First-principles data

crystal	space group	case	theory	remark	calculated electronic band gap [eV]	measured
indium sulphide	Imm2, no. 44	-	HSE12	-	2.22	In2S3 (β, I41/amd): band gap = 2.0 eV (direct)
TiZr$_{3}$SSe$_{7}$	P3m1, no. 156	(0001) biaxial strain, ε$_{∥}$ = +1%, ε$_{⊥}$ = 0	DFT-LDA	doubtful: the gap is so narrow that the bands may be crossed or inverted	0.09	-
yttrium niobate	I4$_{1}$/amd, no. 141	applied [100]–[001] shear of +4.5%	GGA-PBEsol	-	4.08	unstrained YNbO4 (C2/c): optical gap = 4.1 eV (absorbance spectrum)
rubidium hexachlorozirconate	R$\bar{3}$, no. 148	(11$\bar{2}$0)-plane biaxial strain: +1.2%	HSEsol	-	4.78	-
intermetallic PtAu	P$\bar{3}$m1, no. 164	-	HSE06 hybrid DFT	-	0.00	Au0.5Pt0.5 (alloy): band gap = 0 eV (metallic, no gap)
intermetallic LaYCu$_{2}$Ga$_{2}$	P$\bar{3}$m1, no. 164	-	r2SCAN meta-GGA	-	0.00	-
intermetallic Au$_{4}$In$_{7}$Pd	P$\bar{4}$3m, no. 215	-	MS-PBEl	-	0.00	-
hafnium zirconium rhodium arsenide HfZrRh$_{2}$As$_{2}$	R3m, no. 160	lattice parameters set to HfZrRh$_{2}$Sb$_{2}$ values	GW (G0W0 from r²SCAN)	-	0.50	-